DFT results

| formula | space group | system | theory | calculated band gap [eV] | lab value |
|---|---|---|---|---|---|
| Ta3Si | P42/n | - | r2SCAN+SOC | 0.0 | Ta3Si (A15, Pm-3n): band gap 0 eV (a metal, no gap) |
| WHfLi2O6 | R3, no. 146 | - | GW (G0W0@PBEsol) | 4.7 | - |
| CuSe2NbO7 | Cmcm, no. 63 | - | PBE+D3(BJ) | 0.3 | - |
| rutile stannic oxide | P4_2/mnm, no. 136 | relaxed from the Pnnm structure | PBEsol | 0.9 | band gap 3.6 eV (bulk) |